- TlRu(PO4)2 (R-3): r²SCAN cell volume per atom 14.2 Å3/atom
- Na3Li3Cr2F12 (Ia-3d): r2SCAN+U mean Bader effective charge QB of Na 0.91 e, mean Bader effective charge QB of Li 0.91 e, mean Bader effective charge QB of Cr 2.06 e, mean Bader effective charge QB of F -0.80 e
- Tl2ZnMnBr6 (I4): HSE maximum absolute site-projected moment within Mn spheres 4.47 Bohr magnetons
- KCuAm2Se4 (Cmcm): r2SCAN+rVV10 net magnetization 1.50 μ_B/atom